When an As dangling bond (backed by two Ga and one In) with added OH near the interface of Al2O3 on In0.5Ga0.5As(110) (1.0 Å inside In0.5Ga0.5As from its lower (110) interface with Al2O3 (interface 2)) is calculated with HISS (remark: one site in one model; shallow levels aren't counted; a lower structure may be missing; the passivant also bonds to other atoms), the stable charge state q for EF anywhere in the In0.5Ga0.5As band gap is 0.00 e.